Simulation summary

r2SCAN gives Al2C5Y4 (P2/m) a formation energy of -0.46 eV/atom.
r2SCAN gives Co2GeNi2 (R-3m) a formation energy of -0.05 eV/atom.
PBEsol gives beta-tin(II) tungstate a density of 6.24 g/cm³ and an energy above competing phases of 48 meV/atom.
a hydrogen-like model (on r2SCAN+rVV10's band mass) predicts that interstitial H in OsGa2 (Fddd) (remark: a hydrogen-like estimate) has a defect's donor level, below the conduction-band bottom of 0.01 eV and a defect's deepest level, from the nearer band edge of 0.01 eV.